{"compound": "amorphous 1:3:6 indium-gallium-zinc oxide", "system": "Zn atom (neighbours O at 1.91, 1.98, 2.01 and 2.04 Å; nearest metal Ga at 2.87 Å; 2.41 Å from the defect) at interstitial H (charge +1; as a hydroxyl; nearest metals Zn at 2.4 Å, Zn at 2.4 Å, Zn at 2.5 Å, In at 2.8 Å and Ga at 2.8 Å)", "method": "DFT-r2SCAN", "remark": "such values missed their lab check; a learned potential made the glass; includes a lasting rearrangement of the glass", "quadrupole coupling C_Q of ⁶⁷Zn [MHz]": -20.9, "field-gradient asymmetry η": 0.71}
{"compound": "a-GaZnO (Ga:Zn = 1:2)", "system": "Zn atom (bonded to 4 O; 2.37 Å from the defect) at interstitial H (charge +1; as a hydroxyl; nearest metals Zn at 2.4 Å, Ga at 2.4 Å, Zn at 2.5 Å, Zn at 2.7 Å and Ga at 2.9 Å)", "method": "HSE06 on r²SCAN geometries", "remark": "such values missed their lab check; a learned potential made the glass", "quadrupole coupling C_Q of ⁶⁷Zn [MHz]": 6.9}